Calculated properties

CoCuPd₈ (Cmmm) by DFT-HSE06 → E_f -0.16 eV atom⁻¹
Pb₆STe₅ (P-3m1) by DFT (LDA) → E_f -0.40 eV atom⁻¹